| Compound | Case | Functional | Bond distance of the new Ta-C bond in the product state [Å] |
|---|---|---|---|
| α-cristobalite SiO2(101) surface with a single-silanol density of 4.9 nm⁻² | reaction O-TaCl4* + ZnEt2 → O-TaEtCl3* + ZnEtCl (ligand swap with a co-reactant; following O-H* + TaCl5 → O-TaCl4* + HCl; the grafted Ta is bonded to one O and one OH of the surface), 1.63 nm² supercell | r²SCAN+rVV10 | 2.14 |